DFT results

r²SCAN gives triclinic Y3PdPt (space group P-1) a mean Bader basin volume V_Bader of Y of 19.7 Å³, a mean Bader basin volume V_Bader of Pd of 33.8 Å³ and a mean Bader basin volume V_Bader of Pt of 35.6 Å³.
r²SCAN gives orthorhombic CaPd5Ge2 (space group Immm) a mean Bader basin volume V_Bader of Ca of 14.1 Å³, a mean Bader basin volume V_Bader of Pd of 18.8 Å³ and a mean Bader basin volume V_Bader of Ge of 15.3 Å³.
r²SCAN+U predicts that monoclinic CuMn2O5 (space group C2/c) has a mean Bader basin volume V_Bader of Cu of 9.6 Å³, a mean Bader basin volume V_Bader of Mn of 6.8 Å³ and a mean Bader basin volume V_Bader of O of 10.8 Å³.
r²SCAN predicts that RbCO2N5 (space group Cc) has a mean Bader basin volume V_Bader of Rb of 27.4 Å³, a mean Bader basin volume V_Bader of C of 6.0 Å³, a mean Bader basin volume V_Bader of O of 16.3 Å³ and a mean Bader basin volume V_Bader of N of 13.1 Å³.
r²SCAN+rVV10 predicts that orthorhombic C3H10N2TeZn (space group Pbcm) has a mean Bader basin volume V_Bader of N of 13.3 Å³, a mean Bader basin volume V_Bader of H of 5.9 Å³, a mean Bader basin volume V_Bader of Zn of 15.5 Å³, a mean Bader basin volume V_Bader of C of 8.1 Å³ and a mean Bader basin volume V_Bader of Te of 48.6 Å³.
r²SCAN+U+rVV10 predicts that CuFe2Cl6 (space group Cc) has a mean Bader basin volume V_Bader of Cu of 12.6 Å³, a mean Bader basin volume V_Bader of Fe of 12.9 Å³ and a mean Bader basin volume V_Bader of Cl of 29.4 Å³.
r²SCAN+U gives Rb2UI2Br4 (space group C2/m) a mean Bader basin volume V_Bader of Rb of 31.8 Å³, a mean Bader basin volume V_Bader of U of 20.6 Å³, a mean Bader basin volume V_Bader of I of 54.9 Å³ and a mean Bader basin volume V_Bader of Br of 43.3 Å³.
r²SCAN gives monoclinic Sc3RuSi3 (space group C2/m) a mean Bader basin volume V_Bader of Sc of 11.6 Å³, a mean Bader basin volume V_Bader of Ru of 21.6 Å³ and a mean Bader basin volume V_Bader of Si of 21.8 Å³.